## reactant complex of the gas-phase protolysis Ir(EtCp)(cod) + HCl → Ir(cod)Cl + EtCpH, singlet; EtCpH: 1-ethylcyclopentadiene, cod: 1,5-cyclooctadiene
r2SCAN-D4//ωB97X-D3(BJ) results
remark: not checked against measurements
298 K enthalpy referenced to the isolated reactants: -33.1 kJ mol⁻¹

## reactant complex of the gas-phase abstraction Hf(N(CH3)2)4 + H → Hf(CH3NCH2)(N(CH3)2)3 + H2, calculated as a doublet
PW6B95-D3(BJ)//ωB97X-D3(BJ) results
remark: not checked against measurements
298 K enthalpy referenced to the isolated reactants: -46.5 kJ mol⁻¹

## an intermediate of the gas-phase ligand exchange TiI4 + Al(CH3)3 → Ti(CH3)I3 + Al(CH3)2I, singlet, with both the old and the new bonds
ωB97M-V//ωB97X-D3(BJ) results
remark: not checked against measurements
298 K enthalpy referenced to the isolated reactants: -19.1 kJ mol⁻¹

## an intermediate of the gas-phase ligand exchange WF6 + AlCl3 → WClF5 + AlCl2F, singlet, with both the old and the new bonds
PBE0-D3(BJ)//ωB97X-D3(BJ) results
remark: not checked against measurements
298 K enthalpy referenced to the isolated reactants: -21.9 kJ mol⁻¹